- (110) surface of tungsten, initially bare, with 4.7 oxygen atoms added per square nanometer, recoil ejection of WO from the surface, WO incl. shared ligands, outward surface-normal kick, 10 W-W, 1 W-O, 2 O-W surface bonds, W 1.15 Å below the top atom, 0.85 nm² cell, 0 K: r2SCAN meta-GGA (remark: this method missed its lab check on differences between elements' cohesive energies) E$_{removal}$ (neutral WO to infinite separation, unrelaxed) 13.37 eV
- bare m-HfO$_2$($\bar{1}$11) surface with HCl added (0.8 per nm²), recoil ejection of HfCl from the surface, kick along the outward normal to the entire HfCl group with the ligands it shares with neighbours, 6 Hf–O and 2 Cl–Hf surface bonds, Hf 1.82 Å beneath the top atom, cell area 1.31 nm², 0 K: r2SCAN meta-GGA (remark: not checked against measurements) E$_{removal}$ (neutral HfCl to infinite separation, unrelaxed) 24.07 eV
- Si(111) with an on-top H monolayer (one per top Si) plus an additional 3.5 HF per nm², recoil ejection of F from the surface, PKA: F with 1 F–Si bond to the surface, depth from topmost atom: 0.28 Å, direction: outward normal, cell: 1.15 nm², temperature: 0 K: r2SCAN meta-GGA (remark: this method missed its lab check on differences between elements' cohesive energies) vertical dissociation energy for removing a neutral fluorine atom at fixed geometry 6.76 eV
- (2×1)-reconstructed Si$_{0.5}$Ge$_{0.5}$(100) surface with one H bonded to each dimer atom and 0.8 HCl per nm² added afterward, recoil ejection of SiCl from the surface, outward normal kick, whole SiCl moiety, anchored by 1 Si-Si and 2 Si-Ge back-bonds, Si 1.93 Å below the highest atom, 1.22 nm² cell, 0 K: r2SCAN meta-GGA (remark: not checked against measurements) E$_{removal}$ (neutral SiCl to infinite separation, unrelaxed) 6.04 eV
- monolayer of MoS2, then modified (S replaced by F: 1.4 per nm²), recoil ejection of Mo from the surface, kick along the outward normal to the Mo atom, which has 5 Mo-S and 1 Mo-F bonds to the surface and lies 1.58 Å below the highest atom, 1.40 nm² cell at 0 K: HSE06 on r2SCAN geometries (remark: not checked against measurements) vertical dissociation energy for removing a neutral molybdenum atom at fixed geometry 11.68 eV
- TiN(111), with a full layer of F in the places of the next N, recoil ejection of F from the surface, 0.93 nm² slab at 0 K, F launched along the outward normal from 0.02 Å below the top atom, 3 bonds to substrate Ti: r2SCAN+rVV10 on r2SCAN geometries (remark: not checked against measurements) vertical dissociation energy for removing a neutral fluorine atom at fixed geometry 6.52 eV
- (111) surface of copper, initially bare, with 1.5 iodine atoms added per square nanometer, recoil ejection of I from the surface, T = 0 K, cell area A = 0.66 nm², outward recoil ⊥ surface, outermost I bound to 3 substrate Cu atoms: r2SCAN+rVV10 on r2SCAN geometries (remark: the same calculation in r2SCAN missed its lab check on differences between elements' cohesive energies) vertical dissociation energy for removing a neutral iodine atom at fixed geometry 3.13 eV
- rearranged form of amorphous InGaZnO4 with OH, recoil ejection of Ga from the surface, kick along the outward normal to the Ga atom, which has 4 Ga-O bonds to the surface and lies 1.74 Å below the highest atom, 1.16 nm² cell at 0 K: HSE06 on r2SCAN geometries (remark: not checked against measurements; a learned potential made the glass) vertical dissociation energy for removing a neutral gallium atom at fixed geometry 11.47 eV
- (111) surface of aluminum, initially bare, with 3.6 bromine atoms added per square nanometer, recoil ejection of AlBr from the surface, whole AlBr group kicked along the outward surface normal, 6 Al–Al bonds to the surface, group's Al atom 2.35 Å below the topmost atom, 0.83 nm² cell, 0 K: r2SCAN+rVV10 on r2SCAN geometries (remark: the same calculation in r2SCAN missed its lab check on differences between elements' cohesive energies) E$_{removal}$ (neutral AlBr to infinite separation, unrelaxed) 2.74 eV
- free-OH-terminated a-SiO$_2$, reconstructed, then dosed with HF at 5.5 nm⁻², recoil ejection of SiF2 from the surface, T = 0 K, supercell area 1.45 nm², outward normal recoil of the whole SiF$_2$ species, with its Si atom 2.10 Å deeper than the topmost atom and 2 Si–O bonds to the surface: r2SCAN meta-GGA (remark: not checked against measurements; a learned potential made the glass) E$_{removal}$ (neutral SiF$_2$ to infinite separation, unrelaxed) 10.53 eV
- (10$\bar{1}$0) facet of wurtzite-structure ZnO, bare before replacement of O by 2 Cl at 4.5 nm⁻², recoil ejection of ZnCl from the surface, ZnCl with its bridging ligands kicked collectively along the outward normal, 1 Zn–O + 2 Zn–Cl + 1 Cl–Zn bonds to the surface, Zn depth 1.23 Å below the top atom, cell area 1.34 nm², 0 K: PBEsol on r2SCAN geometries (remark: not checked against measurements) E$_{removal}$ (neutral ZnCl to infinite separation, unrelaxed) 6.14 eV
- (110) surface of molybdenum, initially bare, with 14.3 hydrogen atoms added per square nanometer, recoil ejection of H from the surface, T = 0 K, cell area A = 0.84 nm², outward recoil ⊥ surface, outermost H bound to 3 substrate Mo atoms: RPBE on r2SCAN geometries (remark: the same calculation in r2SCAN missed its lab check on differences between elements' cohesive energies) vertical dissociation energy for removing a neutral hydrogen atom at fixed geometry 2.89 eV